Simulation summary

- Li₃Sc₅W₁₂Si₁₆ in P1, no. 1: PBEsol E_form -0.51 eV per atom
- GeSi₂Te₅ in P-1, no. 2: r2SCAN+rVV10 E_form -0.05 eV per atom
- HgSc₂S₄ in Fd-3m, no. 227: r2SCAN E_form -1.65 eV per atom
- TiRu₂P₃ in P2₁/c, no. 14: r2SCAN+rVV10 E_form -0.83 eV per atom
- Nb₂VO₅ in C2/c, no. 15: r2SCAN+U E_form -2.63 eV per atom
- magnesium silicon diphosphide in Pna2₁, no. 33: r2SCAN E_form -0.52 eV per atom
- GeWO₄ in Pnna, no. 52: B3LYP E_form -1.95 eV per atom
- BiScTe₃ in Fddd, no. 70: r2SCAN+rVV10 E_form -0.82 eV per atom
- VSb₃S₆ in P2₁/m, no. 11: r2SCAN+rVV10 E_form -0.54 eV per atom
- CsFeMoO₅ in Pnma, no. 62: r2SCAN E_form -2.04 eV per atom
- Ba₃Zn₃N₄ in Pnna, no. 52: r2SCAN E_form -0.35 eV per atom
- BiMnRhSe4 in Imma: r2SCAN+rVV10 E_form -0.47 eV per atom
- CoZnPF in Cmc2₁, no. 36: r2SCAN+rVV10 E_form -1.12 eV per atom
- Mn₃CoSi₄ in R3, no. 146: r2SCAN E_form -0.34 eV per atom
- rock-salt yttrium monoarsenide in Fm-3m, no. 225: PBEsol E_form -1.59 eV per atom; vs experimental value: formation enthalpy = -77.4 kcal/mol (NaCl structure)
- BaZrNbSe₅ in C2/m, no. 12: r2SCAN+rVV10 E_form -1.56 eV per atom